15.6 O atoms per nm² between two hcp Ru(10-10) crystals, stacking from bottom to top, close-packed rows parallel by r²SCAN (remark: this method missed its lab check; an idealized interface; it has moments that may be an artifact) => lowest work of separation over all cuts 1.81 J/m^2